| Compound | Symmetry | observed | Functional | Shear modulus G [GPa] | Young's modulus of elasticity [GPa] |
|---|---|---|---|---|---|
| orthorhombic Fe₅Al₆ | #71 | - | r²SCAN | 79 | 198 |
| L10 FePt | #123 | - | r²SCAN | 89 | 234 |
| orthorhombic Mn₂Pd₅Sn | #55 | - | r²SCAN | 57 | 152 |
| cubic Ga₈Bi₇Sb | #216 | - | r²SCAN+rVV10 | 25.6 | 65 |
| orthorhombic Pr₃Ge₂Si₂ | #71 | - | r²SCAN | 52 | 128 |
| tetragonal CdP₂ | - | - | r²SCAN | 30 | 78 |
| antiperovskite Y3TlC | Pm-3m | - | r²SCAN | 71 | 165 |
| TaVMo | Imma | - | r²SCAN | 88 | 234 |
| orthorhombic TiIrSi | #62 | - | r²SCAN | 112 | 288 |
| monoclinic Th₃Pd₂Si₄ | #12 | - | r²SCAN | 67 | 170 |
| andalusite (Al₂SiO₅) | - | shear modulus 97.7 GPa (andalusite, single crystal, Reuss average from single-crystal constants, Brillouin scattering); Al2SiO5 (sillimanite, Pnma): Young's modulus 236 GPa (single crystal, isotropic average) | r²SCAN | 98 | 243 |
| orthorhombic BaFe₂O₄ | #36 | - | r²SCAN | 32 | 84 |